{"formula": "Ta4Nb2N3", "sg": "C2/m, monoclinic", "xc": "r²SCAN", "electronic density of states near the Fermi level (within about 0.4 eV) [states/eV per atom]": 0.367}
{"formula": "ScIn3Ga2N6", "sg": "Cm, monoclinic", "xc": "PET-OMAD-S (machine-learned potential)", "heat of formation [eV atom⁻¹]": -0.45}
{"formula": "Al5P3As2", "sg": "R3m", "case": "Sn substituting for As (site 1 of 2), 1 in 6", "xc": "revPBE+D3(BJ)", "remark": "doubtful: the moment doesn't fit the electron count, so bands are partly filled on this k-mesh", "net spin magnetisation per cell [Bohr magnetons]": 0.555, "largest local spin magnetic moment μ_spin [Bohr magnetons]": 0.218}
{"formula": "Ga2Al5As5Sb2", "sg": "R3m", "case": "neutral Sb-on-Al antisite (site 3 of 5), 42-atom cell", "xc": "GGA-PBEsol", "average nearest-neighbor outward relaxation at the defect site [Å]": 0.272, "maximum displacement of a host atom from its unrelaxed position [Å]": 0.308}
{"formula": "δ-GaSe", "sg": "P63mc", "case": "sheet, 1 layer", "xc": "PBE+D3(BJ)", "cleavage energy Ecl [J/m2]": 0.30}
{"formula": "In2Ga4AsSb5", "sg": "Pm, monoclinic", "case": "substitutional Pb on the In site (Pb_In) (next to 4 Sb), 1 in 4", "xc": "GGA-PBEsol", "electronic density of states near the Fermi level (within about 0.4 eV) [states/eV per atom]": 0.142}
{"formula": "Ru3IrO8", "sg": "P2/m, monoclinic", "case": "substitutional N on the O site (N_O) (site 4 of 4), 6.25% N", "xc": "r²SCAN", "electronic density of states near the Fermi level (within about 0.4 eV) [states/eV per atom]": 0.504}
{"formula": "Ga2AlAs2Sb", "sg": "P3m1, trigonal", "case": "(11-20) slab, 4.2 Å film", "xc": "GGA-PBE", "computed direct band gap [eV]": 1.580}